When Al3PAs2 [Cmc21] (+1.5% uniaxial strain along [010]) is calculated with RPBE, the me* is 0.32 m_0. When Cd5ZnS6 [C2/m] is calculated with PBE, the me* is 0.37 m_0. We ran PBEsol on AlIn3O6 [R3] (+1.5% biaxial strain in the (11-20) plane, other dimensions held) and found that its me* is 0.19 m_0. When lithium calcium aluminium fluoride (LiCAF) (-1.5% biaxial strain in the (0001) plane) is calculated with PBEsol, the me* is 0.59 m_0. When ZrSi2O6 [C222] (+2% uniaxial strain along [100], other dimensions held) is calculated with PBE, the me* is 0.65 m_0. We ran PBE on hieratite (KSF) (+0.8% uniaxial strain along [001]) and found that its me* is 0.58 m_0. When ScLuSi2O7 [C2] (+1.8% shear strain between [010] and [001]) is calculated with r2SCAN, the me* is 2.19 m_0. We ran PBEsol on CdZnMo2O8 [P2] (+0.8% biaxial strain in the (100) plane) (remark: doubtful) and found that its me* is 1.48 m_0. When Zn2HfO4 [Fd-3m] is calculated with LDA, the me* is 0.33 m_0. We ran r2SCAN on 8H-carborundum (-0.75% uniaxial strain along [11-20]) and found that its me* is 0.38 m_0. Experimentally, unstrained SiC (α, P63mc) has an electron mass of 0.6 m_e (averaged effective mass). We ran PBE on Zn3Mg4O7 [R-3m] (R-3m order with 43% unlike pairs) and found that its me* is 0.28 m_0. We ran GLLB-SC on a sheet of ZrHfS4 (+1% uniaxial strain in its plane, at right angles to a shortest lattice vector) (remark: doubtful) and found that its me* is 0.48 m_0. We ran WC on In2GaAlO6 [P-6m2] and found that its me* is 0.23 m_0. We ran PBEsol on CdAgPO4 [Cmcm] and found that its me* is 0.35 m_0. We ran optB88-vdW on GaInS2 [P-3m1] and found that its me* is 0.13 m_0. We ran LDA on a sheet of GeBiInTe4 and found that its me* is 0.24 m_0. We ran PBEsol on MoW3O12 [I4mm] (+0.75% biaxial strain in the (100) plane) (remark: doubtful) and found that its me* is 0.23 m_0. When MoSeTe [P-6m2] is calculated with rev-vdW-DF2, the me* is 0.70 m_0. When AlGa2InO6 [Cm] is calculated with PBE, the me* is 0.25 m_0. We ran vdW-DF-cx on NaK4Cl5 [C2/m] and found that its me* is 0.45 m_0. When GaInAl2O6 [P-6m2] is calculated with PBEsol, the me* is 0.27 m_0. When Al2GaScN4 [Cm] (-4.5% uniaxial strain along [010], other dimensions held) is calculated with PBE, the me* is 0.30 m_0. We ran PBEsol on ZrNiO3 [R3c] (remark: doubtful) and found that its me* is 4.14 m_0. We ran RPBE on lonsdaleite (carbon) (+0.8% biaxial strain in the (0001) plane) and found that its me* is 0.39 m_0. When unstrained C (diamond, Fd-3m) is measured, the electron mass is 0.386 m_e (single crystal, conductivity, time-resolved cyclotron resonance). We ran PBEsol on Ta2LiKO6 [R3] and found that its me* is 0.92 m_0. We ran PBE on Cd4SeTe3 [Cm] (+2.4% biaxial strain in the (100) plane) and found that its me* is 0.05 m_0. We ran r2SCAN on ZnCd3Se4 [P2_1] (+0.5% uniaxial strain along [001]) and found that its me* is 0.10 m_0. When Cd3Br4Cl2 [P-1] (-2.4% biaxial strain in the (100) plane) is calculated with r²SCAN+D3(BJ), the me* is 0.31 m_0. When Sn3SeO6 [P-1] (-0.8% biaxial strain in the (001) plane) is calculated with rev-vdW-DF2, the me* is 0.68 m_0. When Pb10S9Se [C2/m] is calculated with r²SCAN+rVV10 (remark: doubtful), the me* is 0.17 m_0. We ran LDA on 3R-copper aluminum dioxide and found that its me* is 0.70 m_0. We ran PBEsol on CaPdF4 [I4/mcm] and found that its me* is 1.63 m_0.